Calculated properties

| formula | case | method | remark | isotropic component of the ¹⁷O hyperfine tensor [MHz] | ¹⁷O hyperfine principal value (smallest in magnitude) [MHz] | ¹⁷O hyperfine principal value (intermediate in magnitude) [MHz] | largest-magnitude principal value of the ¹⁷O hyperfine tensor [MHz] |
|---|---|---|---|---|---|---|---|
| a-InGaZnO4 (low density, 4.75 g/cc) | O atom (neighbours Ga at 1.83 Å (which has 4 O), Zn at 2.00 Å (3 O), In at 2.09 Å (4 O); 2.55 Å from the defect) at interstitial H (charge 0; as H on metal; nearest metals In at 1.8 Å, Ga at 3.0 Å, Ga at 3.6 Å, Zn at 3.6 Å and Zn at 4.3 Å) | LAK on r2SCAN geometries | a learned potential made the glass; the structure isn't a minimum in HSE06; this form is never the stable one in HSE06 | -39.0 | -6.0 | -6.0 | -105 |